First-principles data

r2SCAN on r2SCAN+rVV10 geometries run on hydroxylated monoclinic HfO₂(1̄11) surface (2.3 terminal OH/nm², 2.3 bridging OH/nm²), C atom (in C9H16HfN2; bonded to 3 H and N; one of 3 alike) of the adsorbed product of the step O-Hf(C5H5)(NMe2)2* + O → O-Hf(C5H5)(NMe2)(NMeCH2)* + OH (earlier: HfCp(NMe2)3 binds at O-H and loses NMe2 as HNMe2), coverage 0.76 per nm² (remark: the product may have lower forms) finished: ground-state partial charge on C from Bader analysis = 0.29 e, net Bader charge of the core-ionized carbon atom, core-hole charge included = -0.79 e, gain in QTAIM electron population of the adsorbate due to the core hole (exaggerates the charge transfer) = 0.15, spread of initial-state C 1s binding-energy shifts over like sites (maximum minus minimum) = 0.11 eV
r2SCAN on r2SCAN+rVV10 geometries run on hydroxylated α-Al2O3(0001), with 15.3 bridging OH per nm², C atom (in C4H13AlN; bonded to 3 H and C) of the adsorbed product of the step O-H* + AlH3(NEtMe2) → O-AlH2(NEtMe2)* + H2, coverage 0.73 per nm² (remark: the product may have lower forms) finished: ground-state partial charge on C from Bader analysis = 0.05 e, net Bader charge of the core-ionized carbon atom, core-hole charge included = -1.11 e, gain in QTAIM electron population of the adsorbate due to the core hole (exaggerates the charge transfer) = 0.07
r2SCAN on r2SCAN+rVV10 geometries run on α-cristobalite SiO2(101) with 4.9 single silanols per nm², C atom (in a molecule with no bond to the surface; bonded to 2 H, N and C; one of 2 alike) of intact adsorbed ethylenediamine, coverage 0.61 per nm² finished: ground-state partial charge on C from Bader analysis = 0.37 e, net Bader charge of the core-ionized carbon atom, core-hole charge included = -0.74 e, gain in QTAIM electron population of the adsorbate due to the core hole (exaggerates the charge transfer) = 0.08, spread of initial-state C 1s binding-energy shifts over like sites (maximum minus minimum) = 0.16 eV